We ran ωB97M-V/SMD//B3LYP-D4 with no outer waters on the [Ga(C10H13N2O8)(H2O)] species in an aqueous medium (octahedral, singlet, ligand bound by 2 amine N and 3 carboxyl O, protonated at carboxyl O; ligand, in any protonation state: ethylenediaminetetraacetate) and found that its WBI of the Ga–O bond to the ligand's carboxyl group is 0.45, its lowest gallium–amine N Wiberg bond order is 0.33, its max WBI(Ga–N_amine) to the ligand is 0.35 and its gallium–water Wiberg bond order (WBO) is 0.41.